First-principles data

According to RPBE ΔSCF on r2SCAN+rVV10 geometries, a surface Ta atom (bonded to H and 10 Ta; level with the adsorbate-free surface's top heavy atom; one of 2 alike) beside the adsorbed product of the step SiH4 → SiH3* + H* on bare Ta(110) (coverage 0.81 per nm²) (remark: its lab check passed, but had no case like this; the product may have lower forms) has a Ta 4f7/2 BE (vs. E_F, one-point calibration to experiment) of 21.87 eV and an E_B(Ta 4f7/2) − E_B(substrate Ta 4f7/2) of 0.30 eV.